First-principles data

Within HSE06 on r2SCAN geometries, a Ga atom (bonded to 4 O; 3.27 Å from the defect) at an O vacancy (charge 0; the missing O was bonded to 2 In and 1 Ga; nearest metals In at 1.6 Å, Ga at 1.9 Å, In at 2.0 Å, Ga at 3.2 Å and Ga at 3.2 Å) in amorphous In-Ga-Zn oxide (In:Ga:Zn = 1:3:2) (remark: such values missed their lab check; a learned potential made the glass) is found to have a NQCC C_Q for Ga-71 of 21.6 MHz.
Within HSE06 on r2SCAN geometries, a Ga atom (bonded to 5 O at 1.90 to 2.10 Å) in amorphous InGaZnO4 (cooled at 270 K/ps) (defect-free, quenched sample 6) (remark: such values missed their lab check; a learned potential made the glass) is found to have a NQCC C_Q for Ga-71 of -16.0 MHz.